Calculated properties

crystal, space group, system, method, remark, result
clean (100) surface of TiN, -, "Si atom (in Cl3Si; bonded to 3 Cl, and to Ti of the surface; one of 2 alike) of the adsorbed product of the step Si2Cl6 → SiCl3* + SiCl3* (SiCl3 = trichlorosilyl), 0.86 nm⁻² coverage", r2SCAN+rVV10, the product may have lower forms, shortest bond length Si-Cl 2.07 Å; longest bond length Si-Cl 2.19 Å; bond length Si-Ti (to the surface) 2.61 Å; height above the adsorbate-free surface's top heavy atom 2.4 Å
wurtzite-type Al0.67Sc0.33N with magnesium substituted on 4.17% and titanium on 4.17% of the cation sites, -, "stress-free, single Al28Sc16Ti2Mg2N48 special quasirandom structure, lowest-barrier path found without constraints for polarization reversal in 48 formula units", HSE06 on r2SCAN+rVV10 geometries, -, calculated band gap (at the transition state) 2.36 eV
Nb, "Im-3m, #229", "H_i-N_i defect pair, 108 atoms in the defect-free supercell", r2SCAN, -, H-N distance (in the most stable configuration found) 4.08 Å
β-Ga2O3, C2/m, "Na on Ga's site, on the Ga site with 6 O neighbours at a mean 2.00 Å, net spin 1 μB at charge +1 and 0 μB at charge 0", HSE06, "the carrier changes its orbital on the way; such barriers missed their lab check, and real ones can be far lower", classical capture barrier from the configuration-coordinate curves (electron capture at charge +1) 0.72 eV; Marcus capture barrier (electron capture at charge +1) 0.98 eV
α-cristobalite SiO2(101) surface with 4.9 single silanol groups per nm², -, "band of the Y-O stretch of OH bonded to Y (one mode per cell) at the reacting site before the step Y-O-H* + HfCl4 → Y-O-HfCl3* + HCl (earlier: YCp3 binds at O-H and loses Cp as CpH, then H2O replaces the grafted group's Cp with OH, releasing CpH (twice)), simulation cell of 1.6 nm²", rev-vdW-DF2, "one OH had gained or lost an atom beforehand, which the equation doesn't show", mean length of the stretching bonds 2.035 Å
Ga segregated at the Σ7 (21-30)[0001] symmetric tilt grain boundary in hcp Ru, -, "solute on the Ru site 2.7 Å away from the interface plane, boundary area of 0.61 nm² per solute atom", r2SCAN, this method missed its lab check, segregation energy from a substitutional site in bulk Ru (negative if bound) -0.46 eV
reaction Rh(Cp)* + O* → Rh(cyclo[CCHCHCHCH])* + OH* on Rh(111), -, -, harmonic transition-state theory on rev-vdW-DF2, "this method missed its lab check on barriers; an adsorbate's ring lies on the surface, and has nearly left its metal", "log10 of the backward rate constant in s⁻¹ (300 °C, per site at unit coverages) 2.2"
"tetragonal P42/nmc HfO2 with Sc and W substituting 12.5% and 6.25% of the cations, respectively", -, "stress-free, Hf26Sc4W2O64 SQS supercell, one configuration", LDA, "the same calculation in r2SCAN+rVV10 missed its lab check; the tetragonal cell is distorted, and is tetragonal only on average", energy relative to the polar Pca21 phase 25.7 meV per formula unit
"unsupported monoclinic θ-Al2O3(010) film (C2/m, 12 cation layers)", -, "indexed with a = 11.8 Å, b = 2.9 Å, c = 5.6 Å, no adsorbates", r2SCAN+rVV10, the same calculation in HSE06 missed its lab check; the k-mesh can miss a band edge, "ionisation energy (from the bulk band edge, mean of both faces) 8.49 eV"
transition state for the insertion reaction WF6 + GeH2 → W(GeH2F)F5 in the gas phase, -, step 2 of 2 along the singlet reaction coordinate, ωB97X-V, -, magnitude of the imaginary frequency 118 cm-1; total Hirshfeld charge on the first reactant's atoms -0.29 e
reaction dmap* → CH3CHCH2N(CH3)CH3* + O* on Al-terminated Ni2Al3(10-11), -, dmap: 1-dimethylamino-2-propoxide, rev-vdW-DF2, -, C-O distance in the transition state (breaking bond) 1.97 Å; magnitude of the transition state's imaginary frequency (rigid slab) 422 cm-1; net Bader charge on the adsorbate in the transition state -1.56 e; zero-point correction to the forward barrier -0.12 eV
β-Si3N4(10-10) surface terminated with 4.5 NH2 and 4.5 NH per nm², -, "band of the symmetric N-H stretch of hydrogen-bonded NH2 bonded to Si (2 modes per cell) at the reacting site before the step N-H* + SiMe3(NMe2) → N-SiMe3* + HNMe2, simulation cell of 1.3 nm²", r2SCAN+rVV10, not checked against measurements, "infrared intensity (per cell, field normal to the surface) 4.9 km/mol"
gaseous CoBr(CO)3, -, name: bromotricarbonylcobalt, CCSD(T)//ωB97X-D3(BJ), not checked against measurements; a ground state's spin is unsure; spin-contaminated, vertical electron affinity 1.43 eV
4H-SiC, P63mc, "Mg on Si's site next to a vacancy of C, 4H polytype, charge 0, Cs symmetry, local vibrational mode: the 2nd highest of 3, mostly of atoms other than the defect's Mg, in a phonon gap", HSE06 at r2SCAN's lattice, "its lab check passed, but had no case like this", harmonic wavenumber 699 cm-1
O3 on GaN(0001) carrying Cl at a 3:4 ratio to the top Ga atoms, -, "undissociated, 0.95 molecules/nm²", rev-vdW-DF2//r2SCAN+rVV10, "not checked against measurements; distant slab atoms move, so it may depend on the cell's size; the slab has an unscreened polarization field; at best metastable, as a reacted form is lower in r2SCAN+rVV10", adsorption energy (negative if bound) -0.16 eV
the transition state of the gas-phase protolysis Rh(EtCp)(chd) + HCl → Rh(chd)Cl + EtCpH, -, "singlet path; EtCpH: 1-ethylcyclopentadiene, chd: 1,3-cyclohexadiene", ωB97X-D3(BJ), -, Rh-C distance (breaking bond) 2.22 Å; Rh-C Mayer bond order (breaking bond) 1.55; H-Cl distance (breaking bond) 1.93 Å; H-Cl Mayer bond order (breaking bond) 0.28; Rh-Cl distance (forming bond) 3.47 Å; Rh-Cl Mayer bond order (forming bond) 0.12
splitting of CHCHC* into CHC* and CH* on the Mo5Si3(110) surface with silicon as the outermost layer, -, -, rev-vdW-DF2, this method missed its lab check, activation barrier from the adsorbed reactant 0.84 eV
HfN, Fm-3m, In on Hf's site, r2SCAN, -, Bader charge of In 1.66 e; magnetic moment of In 0 μB; relaxation volume 2.7 Å³; shortest In-N distance 2.27 Å
amorphous InGaZnO_x (In/Ga/Zn molar ratio 1/1/2), -, "In atom (neighbours O at 2.09, 2.09, 2.28 and 2.34 Å; nearest metal Zn at 3.00 Å; 1.6 Å from the defect) with the most spin in its sphere at an O vacancy with one H 4.7 Å away (charge 0; as H on metal; the missing O was bonded to 1 In and 2 Zn; the metals nearest to the vacant site are In at 1.6 Å, Zn at 2.2 Å, Zn at 2.4 Å, Zn at 3.1 Å and Ga at 3.4 Å)", LAK on r2SCAN geometries, not checked against measurements; a learned potential made the glass; it may ionize in a larger cell; the isotropic part lacks core polarization; this form is never the stable one in HSE06, isotropic ¹¹⁵In hyperfine coupling 3378 MHz; principal ¹¹⁵In hyperfine value (smallest in size) 3297 MHz; principal ¹¹⁵In hyperfine value (middle in size) 3304 MHz; principal ¹¹⁵In hyperfine value (largest in size) 3533 MHz
gaseous Ti(NMe2)3(OSiH3)⁻, -, "doublet, anion of: tris(dimethylamido)(siloxo)titanium", ωB97X-D3(BJ), -, largest N-Ti-O angle 113 degrees
unmodified copper (100), -, "ordered monolayer of the alkyne C8H6 (R-C≡CH → RCC* + ½ H2, R = phenyl), coverage 5.26 molecules nm⁻², 2 per surface cell", optB88-vdW on rev-vdW-DF2 geometries, not checked against measurements, "reaction energy per molecule (from the uncoated surface and the gas, negative if favourable) -1.29 eV"
hydrogen-terminated silicon (111) with one Si-H bond per top-layer atom, -, "etch step (*Si)3SiCl + HF(g) → (*Si)2SiClF + *SiH (HF breaking the Si-Si back bond), in-plane cell area of 1.15 nm²", HSE06-D3(BJ)//r2SCAN+rVV10, "its k-points omit Γ, so the gap may be too wide", "calculated gap of the thin slab with its surface states (before the step) 1.85 eV; highest occupied level of the slab (before the step, relative to vacuum) -5.49 eV; lowest unoccupied level of the slab (before the step, relative to vacuum) -3.64 eV"
"CCHCC on θ-CuAl2(101), Al/Cu termination", -, -, RPBE//rev-vdW-DF2, the same calculation in rev-vdW-DF2 missed its lab check, formation energy (against CH4(g) and H2(g)) 8.45 eV
reactant complex of the gas-phase insertion MoCp2Cl2 + SiH2 → Mo(SiH2Cl)Cp2Cl, -, singlet state, ωB97X-D3(BJ), -, entropy at 298 K and 1 bar relative to the separated reactants -162.4 J/(mol K); total Hirshfeld charge on the first reactant's atoms 0.35 e
Mo(110) (clean), -, "band of the bend of CH bonded to two C and two Mo (mixed with the C-C stretch of CH bonded to two C and two Mo; C-C stretch of CH bonded to two C and Mo; the 2nd highest in wavenumber of 7 such; one mode per cell) at the reacting site before the step C5H5* → C5H4* + H* (earlier: Cp is adsorbed alone), simulation cell of 1.1 nm²", PBEsol, not checked against measurements, "infrared intensity (per cell, field normal to the surface) 0.0 km/mol"
amorphous MgSiO3, -, "one triplet O2 molecule, at one cell's lowest site, centred 2.33 Å from the nearest atom of the undisturbed glass, closest contact O to O 2.63 Å", r2SCAN on r2SCAN+rVV10 geometries, not checked against measurements; a learned potential made the glass; the search can miss sites where the gas takes an electron or reacts, "solution energy (from the free gas, negative if bound) 0.40 eV"
gas-phase dissociative ionization e⁻ + GaCl2(hfac) → GaCl2⁺ + hfac + 2 e⁻, -, hfac: hexafluoroacetylacetonato, ωB97M-V//ωB97X-D3(BJ), not checked against measurements, thermochemical threshold energy at 0 K 12.49 eV
amorphous InGaZnO_x (In/Ga/Zn molar ratio 2/3/1), -, "O atom (of a hydroxyl; neighbours Ga at 1.89 Å (which has 4 O), Ga at 2.11 Å (5 O); H at 0.971 Å; 0.97 Å from the defect) at interstitial H (charge +1; as a hydroxyl; nearest metals Ga at 2.4 Å, Ga at 2.5 Å, Ga at 3.2 Å, Ga at 3.2 Å and In at 3.5 Å)", HSE06 on r2SCAN geometries, such values missed their lab check; a learned potential made the glass; includes a lasting rearrangement of the glass, quadrupole coupling C_Q of ¹⁷O -5.91 MHz; field-gradient asymmetry η 0.65
a-InZnO (In:Zn = 5:1), -, "In atom (bonded to 5 O; 2.42 Å from the defect) at an O vacancy (charge +2; the missing O was bonded to 4 In; nearest metals In at 2.1 Å, In at 2.4 Å, In at 2.6 Å, In at 3.1 Å and In at 3.1 Å)", HSE06 on r2SCAN geometries, "such values missed their lab check, which had only other elements; a learned potential made the glass", quadrupole coupling C_Q of ¹¹⁵In -178 MHz
Mg/Hf co-substituted wurtzite-type AlN with cation fractions x_Mg = 12.5% and x_Hf = 12.5% and the dopants segregated into completely filled [0001] columns, -, "mechanically free, Al36Mg6Hf6N48 cell, homogeneous polarity inversion along the layered hexagonal pathway", PBEsol, not checked against measurements, "switching barrier 113.4 meV per formula unit; energy of the reversed state relative to the start, with the dopants left in place 4.4 meV per formula unit; spontaneous polarization (half the charge switched along c) 114.1 μC/cm²"
"(Li, Ta)-codoped GaN in the rocksalt structure (4.17% and 4.17% of cation sites, respectively)", -, "stress-free, Ga44Li2Ta2N48 SQS supercell, one configuration", r2SCAN, the same calculation in HSE06 missed its lab check, calculated band gap (counting any defect levels) 1.29 eV
a 3-atom In cluster on monolayer 1T-HfS2, -, unreacted with the surface, PBEsol, the same calculation in r2SCAN+rVV10 missed its lab check, energy of the heaped or upright form less the flat-lying form 0.95 eV